DFT results

Calculations on a Cl atom (bonded to Hf of the surface; accepting an H bond from O; Cl-surface Hf 2.60 Å) of reacted Si2Cl6 (split into Cl4Si2 (on O) and 2 × Cl (on Hf)) on hydroxylated m-HfO2(-111) with 2.3 terminal OH, 2.3 bridging OH and 2.3 H2O per nm² (surface concentration Γ = 0.76 nm⁻²) with PBEsol ΔSCF on r2SCAN+rVV10 geometries (remark: its lab check passed, but had no case like this; other products may be lower) yield a Cl 2p3/2 core-level binding energy (CLBE, from the surface's pre-adsorption vacuum level, aligned to one measured peak) of 203.23 eV.